* SnPtSe$_{4}$ (space group P2/m): rVV10 average spacing between neighboring layers 5.566 angstrom
* NbWS4 (space group Cm): PBE+D3(BJ) average spacing between neighboring layers 5.887 angstrom
* TaMoS$_{4}$ (space group C2/m): PBE+D3(BJ) average spacing between neighboring layers 5.960 angstrom
* BiSbTe$_{3}$ (space group C2/m): PBE+D3(BJ) average spacing between neighboring layers 10.00 angstrom
* SnSSe (space group C2/m): PBE+D3(BJ) average spacing between neighboring layers 5.918 angstrom
* TaPtAs$_{2}$Br$_{2}$ (space group Pm): PBE+D3(BJ) average spacing between neighboring layers 6.938 angstrom
* HfTiS$_{2}$Se$_{2}$ (space group P2/m): PBE+D3(BJ) average spacing between neighboring layers 5.825 angstrom
* Bi$_{4}$S$_{3}$Se$_{3}$ (space group C2/m): PBE+D3(BJ) average spacing between neighboring layers 9.329 angstrom
* iron phosphorus trisulfide (space group C2/m): rev-vdW-DF2 average spacing between neighboring layers 6.276 angstrom
* In$_{4}$Ga$_{2}$Se$_{5}$S (space group Cm): PBE+D3(BJ) average spacing between neighboring layers 8.135 angstrom
* monoclinic indium monoselenide: PBE+D3(BJ) average spacing between neighboring layers 4.203 angstrom
* AgInCl4 (space group C2/m): PBE+D3(BJ) average spacing between neighboring layers 5.786 angstrom
* HfPtS$_{4}$ (space group P2/m): PBE+D3(BJ) average spacing between neighboring layers 5.630 angstrom
* aluminum trichloride (space group C2/m): r²SCAN+D3(BJ) average spacing between neighboring layers 5.835 angstrom
* MoSSe (space group Pm): PBE+D3(BJ) average spacing between neighboring layers 6.214 angstrom
* MnZnCl$_{4}$ (space group C2/m): rVV10 average spacing between neighboring layers 5.764 angstrom
* Li$_{2}$Mo$_{6}$P$_{3}$Cl$_{3}$ (space group Pm): PBE+D3(BJ) average spacing between neighboring layers 6.919 angstrom
* Hf2VSe6 (space group C2/m): PBE+D3(BJ) average spacing between neighboring layers 6.026 angstrom
* HfSSe (space group C2/m): PBE+D3(BJ) average spacing between neighboring layers 5.977 angstrom
* Bi$_{5}$SbSeTe$_{8}$ (space group Cm): PBE+D3(BJ) average spacing between neighboring layers 10.00 angstrom
* Hf$_{3}$ZrN$_{4}$Cl$_{4}$ (space group Cm): PBE+D3(BJ) average spacing between neighboring layers 9.184 angstrom
* BiSb$_{3}$Se$_{2}$Te$_{4}$ (space group Cm): PBE+D3(BJ) average spacing between neighboring layers 9.786 angstrom
* aluminum monoselenide (space group C2/m): r²SCAN+D3(BJ) average spacing between neighboring layers 5.515 angstrom
* In$_{3}$GaTe$_{2}$Se$_{2}$ (space group Cm): PBE+D3(BJ) average spacing between neighboring layers 8.475 angstrom